First-principles data

| Formula | Space group | Functional | Result |
|---|---|---|---|
| Bi₂TeS₂ | #160 | r²SCAN+rVV10 | calculated density 7.02 g/cm3; E_compound − E_competing phases 21 meV per atom; cohesion energy 3.10 eV atom⁻¹ |
| Be₃As₂ (beryllium arsenide) | #115 | r2SCAN | calculated density 4.00 g/cm3; cohesion energy 3.59 eV atom⁻¹ |
| CdRb₂Ge | #63 | r2SCAN | calculated density 3.95 g/cm3; E_compound − E_competing phases -19 meV per atom; cohesion energy 1.80 eV atom⁻¹ |
| AlMnSi | #15 | r²SCAN+rVV10 | calculated density 4.99 g/cm3; cohesion energy 4.25 eV atom⁻¹ |
| Hf3InC | Pm-3m | r²SCAN+rVV10 | calculated density 12.18 g/cm3; E_compound − E_competing phases 107 meV per atom; cohesion energy 6.68 eV atom⁻¹; total DOS at the Fermi energy 0.40 per eV per atom |
| ScAsSe₂S | #11 | r²SCAN+rVV10 | calculated density 4.36 g/cm3; E_compound − E_competing phases 30 meV per atom; cohesion energy 4.25 eV atom⁻¹ |
| Zr₂Sc₃ | #63 | r²SCAN+rVV10 | calculated density 4.42 g/cm3; E_compound − E_competing phases 25 meV per atom; cohesion energy 4.90 eV atom⁻¹; total DOS at the Fermi energy 1.32 per eV per atom |
| Cs₂Te₂S | #62 | r2SCAN | calculated density 4.38 g/cm3; E_compound − E_competing phases 24 meV per atom; cohesion energy 2.72 eV atom⁻¹ |
| InPtK₃ | #164 | r2SCAN | calculated density 3.01 g/cm3; cohesion energy 2.33 eV atom⁻¹; total DOS at the Fermi energy 0.51 per eV per atom |
| Co₃Ni₂O₉ | #2 | r2SCAN | calculated density 5.99 g/cm3; E_compound − E_competing phases 39 meV per atom; cohesion energy 4.57 eV atom⁻¹; total DOS at the Fermi energy 0.32 per eV per atom |
| MgH2Te2 | P-3m1 | r²SCAN+rVV10 | calculated density 4.01 g/cm3; E_compound − E_competing phases 202 meV per atom; cohesion energy 2.53 eV atom⁻¹ |
| NaBi(CO3)2 | Pmc21 | rev-vdW-DF2 | calculated density 4.89 g/cm3; E_compound − E_competing phases 14 meV per atom |